First-principles data

| compound | space group | case | functional | donor level (+/0) above E_v [eV] | donor ionization energy (+/0) [eV] | transition level (0/2−) above E_v [eV] | transition level (0/2−) below E_c [eV] |
|---|---|---|---|---|---|---|---|
| ordered Hf0.5Zr0.5O2 | Pc | Y_Zr–H_i, an ordered alloy | HSE06 | 0.47 | 5.11 | 4.03 | 1.55 |